Computed values

Calculations on Ga(IO3)3 [P63] with r2SCAN+rVV10 yield a mass density of 5.35 g/cm3 and an atomization energy per atom of 3.23 eV per atom.
With r2SCAN+rVV10, we obtain for CsRb2As [P-3m1] a net spin moment of 0.00 Bohr magnetons per atom.
Calculations on NiKBO3 [No. 198] with r2SCAN+U yield a maximum local moment m_max of 1.69 μB, a spontaneous magnetization of 0.00 T and a FM stabilisation energy against the most favourable competing order of -65 meV per magnetic atom.
Calculations on Cd2GeS4 [No. 82] with HSEsol yield a calculated band gap Eg of 2.78 eV.
Calculations on Co3Sb4O6F6 [No. 146] with r2SCAN+U yield a calculated direct gap Eg^dir of 2.94 eV.
With GGA-PBE, we obtain for Cs3BAs2 [No. 15] an atomic volume of 40.7 Å^3/atom.
With GGA-PBE, we obtain for GaBN2 [No. 33] a mass density of 5.33 g/cm3, a ΔE vs. competing phases of 215 meV per atom and an atomization energy per atom of 5.49 eV per atom.
Calculations on KMgAs [P4/nmm] with r2SCANh yield a net spin moment of 0.00 Bohr magnetons per atom.
With HSE, we obtain for Ag2RbPO4 [No. 121] a net spin moment of 0.00 Bohr magnetons per atom.
With r²SCAN, we obtain for lithium thiophosphate (Li3PS4) [No. 121] an atomic volume of 19.5 Å^3/atom.
Experiment gives AlCl3 (C2/m) a density of 2.47 g/cm³ (298 K) and a cohesive energy of 3.59 eV per atom (heats of formation). Calculations on aluminum chloride (AlCl3) [No. 14] with r2SCAN+rVV10 yield a mass density of 2.09 g/cm3 and an atomization energy per atom of 3.70 eV per atom.
With GGA-PBE, we obtain for NbCu2CsSe4 [No. 40] an enthalpy of formation of -0.78 eV per atom.
With DD-r2SCANH with spin-orbit coupling, we obtain for LuCsOF2 [No. 123] a calculated band gap Eg of 7.11 eV.
With r2SCAN+U, we obtain for FeRb2O3 [No. 63] a mass density of 3.82 g/cm3.
With r²SCAN, we obtain for AlNi4Mn3 [No. 123] a net spin moment of 1.79 Bohr magnetons per atom.
Calculations on TiVMo2O6 [R3] with r²SCAN yield a calculated band gap Eg of 0.61 eV.